DFT results

KSrHg2Sb2 in P-3m1 by r2SCAN => shear modulus G 10 GPa, elastic modulus (E) 27 GPa
Sc15Os5C19 in Cm by r²SCAN+rVV10 => shear modulus G 115 GPa, elastic modulus (E) 289 GPa